Computed values

Q: What does DD-PBE0 on HSE06 geometries give for iron at the magnesium position in magnesium monoxide (MgO) (charge +2, spin 2, about D4h symmetry, nucleus: Mg with 6 O at 2.06 to 2.16 Å, 4.25 Å from the atom with the most spin, mean of 2 alike) (remark: the isotropic part lacks core polarization)?
A: The isotropic hyperfine constant a(²⁵Mg) is -0.35 MHz and the anisotropic ²⁵Mg hyperfine coupling constant b (A∥ = a + 2b) is -0.12 MHz.

Task: estimate the PBEsol on HSE06 geometries result for a pair made of magnesium at the silicon position and a lithium interstitial in alpha-quartz silicon(IV) oxide (charge 0, spin 1/2, about C1 symmetry, nucleus: Mg with 4 O at 1.83 to 1.99 Å and 1 Li at 2.60 Å, part of the defect, 1.99 Å from the atom with the most spin) (remark: the isotropic part lacks core polarization).
Answer: isotropic hyperfine constant a(²⁵Mg) 2.77 MHz and anisotropic ²⁵Mg hyperfine coupling constant b (A∥ = a + 2b) -0.18 MHz

Q: What does DD-PBE0 on HSE06 geometries give for a pair made of magnesium at the indium position and zinc at the indium position in bixbyite indium sesquioxide (charge -1, spin 1/2, on the In site with 6 O at a mean 2.18 Å and the In site with 6 O at a mean 2.19 Å, about C1 symmetry, nucleus: Mg with 6 O at 2.10 to 2.18 Å, part of the defect, 2.18 Å from the atom with the most spin) (remark: this charge is never the stable one; the isotropic part lacks core polarization)?
A: The isotropic hyperfine constant a(²⁵Mg) is 2.02 MHz and the anisotropic ²⁵Mg hyperfine coupling constant b (A∥ = a + 2b) is -0.25 MHz.

Task: estimate the DD-PBE0 on HSE06 geometries result for a pair made of magnesium at the aluminum position and nitrogen at the oxygen position in alpha-aluminium oxide (charge 0, spin 1, about C1 symmetry, nucleus: Mg with 5 O at 1.90 to 2.13 Å and 1 N at 2.30 Å, part of the defect, 2.3 Å from the atom with the most spin) (remark: the isotropic part lacks core polarization).
Answer: isotropic hyperfine constant a(²⁵Mg) 0.86 MHz and anisotropic ²⁵Mg hyperfine coupling constant b (A∥ = a + 2b) -0.61 MHz

Task: estimate the HSE06 result for a pair made of magnesium at the boron position and antisite nitrogen on the boron sublattice in hexagonal boron nitride (at the measured lattice, charge +2, spin 1/2, about C1 symmetry, nucleus: Mg with 4 N at 1.94 to 2.11 Å, part of the defect, 1.97 Å from the atom with the most spin) (remark: the isotropic part lacks core polarization).
Answer: isotropic hyperfine constant a(²⁵Mg) 7.52 MHz and anisotropic ²⁵Mg hyperfine coupling constant b (A∥ = a + 2b) -0.64 MHz

Task: estimate the PBEsol on HSE06 geometries result for Mg on Si's site next to Si on N's site in β-Si3N4 in P63/m (charge -2, spin 1/2, on the N site with 3 Si at a mean 1.74 Å, about Cs symmetry, nucleus: Mg with 4 N at 1.89 to 2.29 Å and 1 Si at 2.46 Å, part of the defect, 2.46 Å from the atom with the most spin) (remark: the isotropic part lacks core polarization).
Answer: isotropic hyperfine constant a(²⁵Mg) -8.69 MHz and anisotropic ²⁵Mg hyperfine coupling constant b (A∥ = a + 2b) -2.26 MHz

Task: estimate the r2SCAN on HSE06 geometries result for a pair made of chlorine at the carbon position and magnesium at the silicon position in 4H-carborundum in P6<sub>3</sub>mc, no. 186 (4H polytype, charge 0, spin 1/2, on the hexagonal site of C and the quasi-cubic site of Si, about C1 symmetry, nucleus: Mg with 3 C at 2.02 to 2.03 Å and 1 Cl at 2.32 Å, part of the defect, 3.87 Å from the atom with the most spin) (remark: the isotropic part lacks core polarization).
Answer: isotropic hyperfine constant a(²⁵Mg) 0.03 MHz and anisotropic ²⁵Mg hyperfine coupling constant b (A∥ = a + 2b) -0.06 MHz

Task: estimate the PBEsol on HSE06 geometries result for a pair made of beryllium at the gallium position and magnesium at the gallium position in gallium mononitride (GaN) (charge -1, spin 1/2, about C1 symmetry, nucleus: Mg with 4 N at 2.01 to 2.21 Å, part of the defect, 2.21 Å from the atom with the most spin) (remark: the isotropic part lacks core polarization).
Answer: isotropic hyperfine constant a(²⁵Mg) 2.29 MHz and anisotropic ²⁵Mg hyperfine coupling constant b (A∥ = a + 2b) -1.24 MHz